Within WC, CsNa₂SSe₃Ta [#8] (remark: doubtful: it includes the strain energy of another functional's geometry) is found to have a formation energy of -1.05 eV per atom.
ordered Cs₀.₅K₀.₅NaTe [#164] was studied in SCAN (remark: doubtful: it includes the strain energy of another functional's geometry), where its formation energy equals -1.15 eV per atom.
CoCuIn₈Pd₂ [#139] was studied in r²SCAN+rVV10, where its formation energy equals -0.24 eV per atom.
ordered CaPb₂Te₁.₅Se₁.₅ [#47] was studied in LDA (remark: doubtful: it includes the strain energy of another functional's geometry), where its formation energy equals -0.85 eV per atom.
Within PBEsol+D3, ordered Ga₀.₂₅Al₀.₇₅P₀.₅As₀.₅ [#156] (remark: doubtful: it includes the strain energy of another functional's geometry) is found to have a formation energy of -0.45 eV per atom.
La₂Sn₂Sr [#127] was studied in HSE06 (remark: doubtful: it includes the strain energy of another functional's geometry), where its formation energy equals -0.76 eV per atom.
Within rVV10, a 2D sheet of Se₈Sn₃Zr [#10] (layer count 1) is found to have a formation energy of -0.40 eV per atom.
Within r2SCAN, Pb₂SeSrTe₂ [#12] is found to have a formation energy of -1.07 eV per atom.
Within HSE06, CHf₂Zn [#194] (remark: doubtful: it includes the strain energy of another functional's geometry) is found to have a formation energy of -0.61 eV per atom.
Within SOGGA, PtNiCu6 [C2/m] (remark: doubtful: it includes the strain energy of another functional's geometry) is found to have a formation energy of -0.04 eV per atom.
Pb2CdSTe2 [P-3m1] was studied in PBEsol, where its formation energy equals -0.39 eV per atom.
LuAu4 [I4/m] was studied in BLYP (remark: doubtful: it includes the strain energy of another functional's geometry), where its formation energy equals -0.53 eV per atom.